{"compound": "PbV(OH)2F3", "space_group": "#2", "method": "r2SCAN+U+rVV10", "number of 2p electrons per oxygen atom in filled states": 5.0, "oxygen 2p band centre (filled states only, valence band top at zero) [eV]": -4.64, "number of 1s electrons per hydrogen atom in filled states": 0.3, "hydrogen 1s band centre (filled states only, valence band top at zero) [eV]": -7.59, "number of 2p electrons per fluorine atom in filled states": 5.6, "fluorine 2p band centre (filled states only, valence band top at zero) [eV]": -4.78}